With r2SCAN+rVV10, we obtain for the reaction MoOF4 → MoOF3* + F* at a full inhibitor layer of acetic acid (bound by AcOH + OH* → C2H3O2* + H2O; 3.4 per nm²), less one molecule per cell, on amorphous SiO2 surface with an OH density of 4.1 nm⁻² (lateral cell area: 1.45 nm²) (remark: one patch of a glass that a learned potential made; the slab has a lower form) a partial charge of the reacting Si atom at the transition state from Bader analysis of 3.36 e, a partial charge of the reacting O atom at the transition state from Bader analysis of -1.43 e, a partial charge of the reacting Mo atom at the transition state from Bader analysis of 2.96 e and a partial charge of the reacting F atom at the transition state from Bader analysis of -0.84 e.
Calculations on the reaction [C2H3O2]* + HfCp2Me2 → Me* + [C2H3O2]Hf(C5H5)2Me (HfCp2Me2 = bis(cyclopentadienyl)dimethylhafnium) at a full inhibitor layer of acetic acid (bound by AcOH + NH2* → C2H3O2* + NH3; 4.3 per nm²), less one molecule per cell, on amorphous Si3N4 with surface densities of 4.3 NH2 and 4.3 NH per nm² (lateral cell area: 1.16 nm²) with r2SCAN+rVV10 (remark: one patch of a glass that a learned potential made; the slab has a lower form) yield a partial charge of the reacting Si atom at the transition state from Bader analysis of 3.07 e, a partial charge of the reacting O atom at the transition state from Bader analysis of -1.40 e, a partial charge of the reacting Hf atom at the transition state from Bader analysis of 2.17 e and a partial charge of the reacting C atom at the transition state from Bader analysis of -0.75 e.